[r²SCAN+rVV10] (11-20) face of 4H-SiC, initially bare, after uptake of 29.8 F per square nanometre, 1.07 nm² cell (remark: a rebuilt layer, which a real surface needn't reach): avg. Bader partial charge, added F on 1 Si = -0.86 e, mean F-Si bond distance for added F coordinated to 1 Si = 1.575 Å
[r²SCAN+rVV10] hydroxylated tetragonal SrTiO₃(001) (SrO termination, reconstructed) with Sr-Sr bridging OH and lattice OH, after adsorbing 0.8 HF per nm², 1.21 nm² cell (remark: a rebuilt layer, which a real surface needn't reach): avg. Bader partial charge, added H on 1 O = 0.64 e, mean H-O bond distance for added H coordinated to 1 O = 1.008 Å